Calculated properties

r2SCAN meta-GGA predicts that Au5 Fe1 Pd6 (Cmmm) has a magnetization M of 0.38 μB per atom.

r2SCAN meta-GGA predicts that B4 Hf1 Mn1 (Pbam) has a magnetization M of 0.00 μB per atom.